DFT results

CH(ads) on O-precovered Ir(111) with an O areal density of 5.8 × 10^14 cm⁻² (in-plane cell area 1.03 nm²) was studied in rev-vdW-DF2, where its minimum bond length from adsorbed-species carbon to surface iridium equals 2.01 Å and its intra-adsorbate C–H bond length equals 1.10 Å.